Calculated properties

single Al adatom at a close-packed step on vicinal Cu(100)
functional: r²SCAN+rVV10
remark: this method missed its lab check on metal adatoms
E_ads at the step foot (vs. free atom, negative = bound): -4.234 eV

3-layer stack of H-MoTe2 in AbA CaC AcA stacking, stacking notation starts at the bottom, capitals mark anions
functional: LDA
remark: not checked against measurements
distance between neighboring atomic planes at the interface of layers 1 and 2 from the bottom: 3.339 angstrom
distance between neighboring atomic planes at the interface of layers 2 and 3 from the bottom: 3.282 angstrom